Calculated properties

| crystal | space group | case | method | remark | base-10 logarithm of the solid solubility of nitrogen at 100 °C in atoms per matrix atom | base-10 logarithm of the solid solubility of nitrogen at 400 °C in atoms per matrix atom | base-10 logarithm of the solid solubility of nitrogen at 800 °C in atoms per matrix atom |
|---|---|---|---|---|---|---|---|
| RuO2 | P42/mnm | interstitial N, N takes a site of O and pushes that atom out, under 1 bar of N2, if no compound forms | r2SCAN | not checked against measurements; run without spin, though r2SCAN would give the crystal moments | -57.5 | -33.7 | -22.6 |